Computed values

Q: What does DFT-LDA give for WGeSi [Cmmm]?
A: The density of states within about 0.2 eV of the Fermi energy is 0.174 states/eV per atom.

Task: estimate the DFT (PBEsol) result for Ti3Mg2 [R-3m] (-0.8% isotropic strain within the (0001) plane).
Answer: density of states within about 0.2 eV of the Fermi energy 1.275 states/eV per atom, spin polarisation of the electronic states near the Fermi level -0.52 %, largest on-site spin moment 0.769 μB, E(ε) − E(0) 1.095 meV/atom and avg. in-plane stress (+ = tension) -1.246 GPa

Q: What does DFT-LDA give for Ca3InN [Pm-3m]?
A: The density of states within about 0.2 eV of the Fermi energy is 0.722 states/eV per atom, the modulus of rigidity (Hill average) is 39.08 GPa, the polycrystalline Young's modulus (Hill) is 95.27 GPa, the elastic stiffness constant C11 is 101.9 GPa, the elastic stiffness constant C12 is 33.83 GPa and the elastic stiffness constant C44 is 42.87 GPa.

Q: What does r2SCAN meta-GGA give for SrCoSi6 [P4/mmm] (keeping the SrCoAl6 lattice) (remark: doubtful: a control may not isolate what it is meant to, or may not be quite as described)?
A: The density of states within about 0.2 eV of the Fermi energy is 0.284 states/eV per atom.

Task: estimate the DFT (PBEsol) result for TiCuAl5 [P4/mmm].
Answer: density of states within about 0.2 eV of the Fermi energy 0.594 states/eV per atom

Task: estimate the LDA (VWN) result for MgHfPtZn [F-43m] (+0.75% biaxial strain in the (001) plane).
Answer: density of states within about 0.2 eV of the Fermi energy 0.467 states/eV per atom and average v_F 4.302 10⁵ m/s

Task: estimate the rev-vdW-DF2 result for BaRh2GeAs [I4mm] (+3% isotropic strain within the (001) plane).
Answer: density of states within about 0.2 eV of the Fermi energy 0.612 states/eV per atom, E(ε) − E(0) 15.59 meV/atom and avg. in-plane stress (+ = tension) 3.418 GPa

Q: What does DFT (PBEsol) give for TiTaWGa [F-43m] (keeping the TiTaWAl lattice) (remark: doubtful: the average over energy may be far from the value at the Fermi level itself, and can even change the other way)?
A: The density of states within about 0.2 eV of the Fermi energy is 0.407 states/eV per atom.

Task: estimate the DFT-LDA result for HfRhCuSi2 [I-4m2].
Answer: density of states within about 0.2 eV of the Fermi energy 0.446 states/eV per atom

Task: estimate the r2SCAN meta-GGA result for WMoSn [I4/mmm] (pressure: 3 GPa).
Answer: density of states within about 0.2 eV of the Fermi energy 0.279 states/eV per atom

Q: What does DFT-LDA give for PtPd [P-6m2]?
A: The density of states within about 0.2 eV of the Fermi energy is 1.953 states/eV per atom and the average v_F is 2.861 10⁵ m/s.

Task: estimate the r2SCAN meta-GGA result for HfZr4Ag [P4/mmm].
Answer: density of states within about 0.2 eV of the Fermi energy 1.058 states/eV per atom, directionally averaged bare plasma frequency 3.790 eV, ω_p (basal plane) 4.239 eV, mean ρ_0 × λ over crystal directions 12.34 10⁻¹⁶ Ω m², ρλ perpendicular to the c-axis 9.533 10⁻¹⁶ Ω m² and c-axis resistivity–mean free path product 29.96 10⁻¹⁶ Ω m²

Q: What does rSCAN give for Ti3SiC [Pm-3m]?
A: The density of states within about 0.2 eV of the Fermi energy is 0.951 states/eV per atom.

Q: What does r2SCAN+D3(BJ) give for Sn2S2SeTe [P3m1] (+1% uniaxial strain along [1-100])?
A: The density of states within about 0.2 eV of the Fermi energy is 0.177 states/eV per atom, the E(ε) − E(0) is 0.641 meV/atom and the σ (uniaxial, tension positive) is 0.745 GPa.

Task: estimate the DFT-LDA result for TiTa2Ir [P42/mmc].
Answer: density of states within about 0.2 eV of the Fermi energy 0.690 states/eV per atom

Q: What does HSE06 hybrid DFT give for TiNiSi [P63mc]?
A: The density of states within about 0.2 eV of the Fermi energy is 0.208 states/eV per atom, the modulus of rigidity (Hill average) is 111.5 GPa, the polycrystalline Young's modulus (Hill) is 276.7 GPa, the elastic stiffness constant C11 is 349.5 GPa, the elastic stiffness constant C12 is 129.3 GPa and the elastic stiffness constant C13 is 98.96 GPa.

Task: estimate the HISS result for MgRh2NiC [P4/mmm] (-0.8% isotropic strain within the (110) plane).
Answer: density of states within about 0.2 eV of the Fermi energy 0.075 states/eV per atom, E(ε) − E(0) 1.953 meV/atom and avg. in-plane stress (+ = tension) -3.297 GPa

Task: estimate the MS-PBEl result for IrPt4 [I4/m] (+2% strain along [110], no Poisson relaxation).
Answer: density of states within about 0.2 eV of the Fermi energy 1.492 states/eV per atom, E(ε) − E(0) 7.704 meV/atom and σ (uniaxial, tension positive) 7.940 GPa

Q: What does DFT-LDA give for ScIrCo4 [F-43m]?
A: The density of states within about 0.2 eV of the Fermi energy is 1.127 states/eV per atom, the spin polarisation of the electronic states near the Fermi level is -64.43 % and the largest on-site spin moment is 1.546 μB.

Task: estimate the BEEF-vdW result for Ca3InO [Pm-3m].
Answer: density of states within about 0.2 eV of the Fermi energy 0.673 states/eV per atom

Q: What does DFT (PBEsol) give for Ag5Sn [R32] (+2.4% isotropic strain within the (10-10) plane)?
A: The density of states within about 0.2 eV of the Fermi energy is 0.257 states/eV per atom, the E(ε) − E(0) is 8.720 meV/atom and the avg. in-plane stress (+ = tension) is 3.322 GPa.

Q: What does r2SCAN meta-GGA give for SrAg3Ga2 [P6/mmm]?
A: The density of states within about 0.2 eV of the Fermi energy is 0.461 states/eV per atom, the directionally averaged bare plasma frequency is 5.311 eV, the ω_p (basal plane) is 4.445 eV, the Drude plasma energy ħω_p along the c axis is 6.716 eV, the mean ρ_0 × λ over crystal directions is 14.04 10⁻¹⁶ Ω m² and the ρλ perpendicular to the c-axis is 16.41 10⁻¹⁶ Ω m².

Task: estimate the r2SCAN meta-GGA result for Co2HfSi2 [I4/mmm] (+1% biaxial strain in the (110) plane).
Answer: density of states within about 0.2 eV of the Fermi energy 0.428 states/eV per atom, E(ε) − E(0) 3.553 meV/atom and avg. in-plane stress (+ = tension) 4.315 GPa

Task: estimate the DFT (PBEsol) result for 1T-palladium diselenide.
Answer: density of states within about 0.2 eV of the Fermi energy 0.406 states/eV per atom and average v_F 5.716 10⁵ m/s

Q: What does mBEEF give for Sc2SnP [R-3m]?
A: The density of states within about 0.2 eV of the Fermi energy is 0.348 states/eV per atom and the average v_F is 5.299 10⁵ m/s.

Task: estimate the HSE12s+SOC result for MnP-type platinum monogermanide [Pnma].
Answer: density of states within about 0.2 eV of the Fermi energy 0.199 states/eV per atom

Q: What does HSE12s give for RhAl2 [Cmcm]?
A: The density of states within about 0.2 eV of the Fermi energy is 0.221 states/eV per atom.

Task: estimate the DFT (PBEsol) result for Y2NiZn [P4/mmm] (on the lattice of Y2AuZn).
Answer: density of states within about 0.2 eV of the Fermi energy 0.654 states/eV per atom and average v_F 4.553 10⁵ m/s

Q: What does r2SCAN+SOC give for Co2GaGe [Fm-3m] (+3% biaxial strain in the (001) plane)?
A: The density of states within about 0.2 eV of the Fermi energy is 0.329 states/eV per atom, the largest on-site spin moment is 0.834 μB and the maximum on-site orbital magnetic moment (absolute value) is 0.028 μB.

Task: estimate the r2SCAN+rVV10 result for gamma-iron disilicide (+1% isotropic strain within the (111) plane).
Answer: density of states within about 0.2 eV of the Fermi energy 0.841 states/eV per atom, average v_F 4.204 10⁵ m/s, E(ε) − E(0) 1.772 meV/atom and avg. in-plane stress (+ = tension) 2.292 GPa

Q: What does DFT (PBEsol) give for VMnIrNi [Pmmm] (-2% uniaxial strain along [100]) (remark: doubtful)?
A: The density of states within about 0.2 eV of the Fermi energy is 0.741 states/eV per atom, the average v_F is 3.482 10⁵ m/s, the spin polarisation of the electronic states near the Fermi level is -0.41 %, the largest on-site spin moment is 1.828 μB, the E(ε) − E(0) is 3.351 meV/atom and the σ (uniaxial, tension positive) is -4.537 GPa.

Q: What does WC give for Sc6SiGeC2 [Fm-3m] (-0.8% isotropic strain within the (001) plane)?
A: The density of states within about 0.2 eV of the Fermi energy is 0.467 states/eV per atom.